Computed values

Calculations on the (0 1 0) monoclinic Pb4Zr3TiO12 surface (space group Cm) (terminated by a half-occupied layer of Pb2Zr2O2 over O) with DFT-r2SCAN yield an empty surface states below conduction bottom of 0.14 eV and a tensile surface stress averaged over directions of 1.8 N/m. With r²SCAN+U+rVV10, we obtain for the (0 1 0) triclinic CoSb2S2O4F12 surface (space group P-1) (terminated by F over F and S) an empty surface states below conduction bottom of 0.20 eV and a tensile surface stress averaged over directions of 0.2 N/m. With r²SCAN+rVV10, we obtain for the (1-10) surface of C20H28N4NiO14 (space group P-1) (ending in H over H2N (out of CH4ON), 2 C (out of C4H), C2H (out of C4H), CH2O (out of CH4ON), HO and N) an empty surface states below conduction bottom of 0.10 eV and a tensile surface stress averaged over directions of 0.2 N/m. Calculations on the (1 1 -1) monoclinic Sr3Ta2O8 surface (space group C2/c) (terminated by Sr (out of SrO) over O (out of SrO) and O) with DFT-r2SCAN yield an empty surface states below conduction bottom of 0.35 eV and a tensile surface stress averaged over directions of 1.1 N/m. With DFT-r2SCAN, we obtain for the (102) surface of BaPr2ZnO5 (space group I4/mcm) (ending in Pr over O) (remark: 4f levels left out) an empty surface states below conduction bottom of 0.22 eV and a tensile surface stress averaged over directions of 0.3 N/m. With DFT-r2SCAN, we obtain for the (1 0 2) tetragonal EuCuTeF surface (space group P4/nmm) (terminated by CuF over Te) an empty surface states below conduction bottom of 0.18 eV and a tensile surface stress averaged over directions of 0.6 N/m. With DFT-r2SCAN, we obtain for the (0 0 1) monoclinic Sr2GeO4 surface (space group P2_1/c) (terminated by SrO over O) an empty surface states below conduction bottom of 0.56 eV and a tensile surface stress averaged over directions of 0.4 N/m. Calculations on the (0 1 0) orthorhombic Cu3VTe2Se2 surface (space group Cmm2) (terminated by a half-occupied layer of Cu over Se) with DFT-r2SCAN yield an empty surface states below conduction bottom of 0.11 eV and a tensile surface stress averaged over directions of 0.0 N/m. With DFT-r2SCAN, we obtain for the (10-11) 2H-YCuO2 surface (space group P6_3/mmc) (terminated by a half-occupied layer of Y over O) an empty surface states below conduction bottom of 1.11 eV and a tensile surface stress averaged over directions of 0.0 N/m. With r²SCAN+rVV10, we obtain for the (110) surface of anti-Ruddlesden-Popper Sr4P2O (space group I4/mmm) (ending in half a plane of Sr over Sr2P2O) an empty surface states below conduction bottom of 0.33 eV and a tensile surface stress averaged over directions of 0.5 N/m. With r²SCAN+rVV10, we obtain for the (100) surface of AgCu2TaSe4 (space group P-42m) (ending in half a plane of Cu over 2 Se) an empty surface states below conduction bottom of 0.17 eV and a tensile surface stress averaged over directions of 0.0 N/m. With DFT-r2SCAN, we obtain for the (1 0 0) orthorhombic GaAl4P5 surface (space group Imm2) (terminated by GaAl4P5 over GaAl4P5) an empty surface states below conduction bottom of 0.43 eV and a tensile surface stress averaged over directions of 0.6 N/m. Calculations on the (100) surface of Ga3AlSb4 (space group P-43m) (ending in half a plane of Ga over 2 Sb) with r²SCAN+rVV10 yield an empty surface states below conduction bottom of 0.24 eV and a tensile surface stress averaged over directions of 0.3 N/m. With r²SCAN+U, we obtain for the (110) surface of BaNiF4 (space group Cmc21) (ending in F over Ni) an empty surface states below conduction bottom of 1.00 eV and a tensile surface stress averaged over directions of 0.7 N/m. With DFT-r2SCAN, we obtain for the (21-34) surface of La3BiO6 (space group R-3) (ending in LaO2 over La) an empty surface states below conduction bottom of 0.65 eV and a tensile surface stress averaged over directions of -0.1 N/m. Calculations on the (11-20) hexagonal Ba3BiN surface (space group P6_3/mmc) (terminated by Ba over BaBiN) with r²SCAN+rVV10 yield an empty surface states below conduction bottom of 0.81 eV and a tensile surface stress averaged over directions of -0.1 N/m.